Compound  Space group  System  Theory  Remark  Result  experimental value
SrIr2BeB  P4/mmm  -  PBEsol  -  net magnetic moment μ 0.00 μB per atom  -
BaSnN2  Cmce  -  HSE06  -  theoretical E_g 1.95 eV  -
SrPdSe  I4/mmm  -  r2SCAN  -  enthalpy of formation -1.15 eV per atom  -
orthorhombic potassium sulfocyanate  -  -  HSE06  -  theoretical E_g 5.21 eV  -
LiHf2O4F  Cmcm  -  HSE06  -  theoretical E_g 6.81 eV  -
YThGe2  Cmcm  -  r2SCAN  -  theoretical E_g 0.00 eV  -
Pr6OsBr10  P-1  -  r²SCAN+rVV10  4f levels left out  theoretical E_g 0.15 eV  -
NaAgF2  R-3m  (10-14) surface  r2SCAN  -  ionization energy 5.65 eV  -
Sr2ThIr8PbGe6Si2  P4mm  -  r2SCAN  -  elongation of the equilibrium crystal shape 1; flatness of the minimum-surface-energy crystal shape 3.85; largest {hkl} Wulff area fraction 66 %; mean surface energy of the equilibrium morphology 0.69 J/m²; nanoparticle formation energy (size 5 nm) -0.512 eV per atom; sphericity of the equilibrium crystal shape 0.69  -
Hf2MoC3  P6_3/mmc  -  r2SCAN  -  enthalpy of formation -0.79 eV per atom  -
K2Dy4Cu4S9  C2/m  -  r2SCAN  4f moments left out  net magnetic moment μ 0.00 μB per atom  -
W2MoS6  Cmcm  -  r²SCAN+D4  -  bulk modulus K 57 GPa  -
RbPtGa6  P4/mmm  (101) facet  r2SCAN  -  specific surface energy 0.67 J/m²  -
CsGa3Th3Te3  C2/m  (001) surface  r²SCAN+rVV10  -  specific surface energy 0.30 J/m²  -
NiGeSi3B28As30  Cm  -  r2SCAN  -  enthalpy of formation -0.07 eV per atom  -
Zn2VO4  Imma  -  HSE06  -  mean atomic volume 10.6 Å3/atom  -
CaRhSi  Pnma  -  r2SCAN  -  theoretical E_g 0.00 eV  -
BeZnGe2As4  Pc  -  r2SCAN  -  theoretical density 5.10 g/cm3; decomposition energy (negative if stable) 13 meV atom⁻¹; cohesion energy 3.28 eV per atom  -
Ca3In2N3  I4/mmm  (112) facet  r2SCAN  -  specific surface energy 0.66 J/m²  -
xieite (iron(II) chromite)  -  -  r²SCAN+U  -  largest local moment 3.46 μ_B; magnetisation μ_0M 0.00 T; min(E_non-FM) − E_FM -29 meV per magnetic atom  FeCr2O4 (phase not stated): saturation moment per atom = 0.12 μB (4.2 K, measured at 10 kOe)
Zr14N19  C2/m  -  r2SCAN  the magnetic order is undecided  net magnetic moment μ 0.01 μB per atom  -
rutile TiO2  P42/mnm  (100) surface  the study of adsorption in HSE06 (starting from r²SCAN's structures)  -  E_ads of NH3 (HSE06) -1.03 eV  -
Ba3W2O9  R-3c  -  r2SCAN  -  G 26 GPa; E-modulus 69 GPa  -
Sc3Sb5O12  I-43m  -  r²SCAN, with faces that a learned potential relaxed and DFT didn't  -  formation energy of a 5 nm nanoparticle from MLIP-relaxed slabs (no DFT relaxation) -2.204 eV per atom  -